Formula; Symmetry; Case; Theory; Remark; ⁶⁹Ga quadrupolar coupling constant C_Q [MHz]
wurtzite GaN; P6₃mc; defect pair of Be substituting for Ga and Mg substituting for Ga (BeGa–MgGa), charge -1, spin 1/2, about C1 symmetry, nucleus: Ga with 4 N at 1.94 to 1.96 Å, 3.44 Å from the atom with the most spin; PBEsol on HSE06 geometries; the sign means little, as η is near 1; -6.29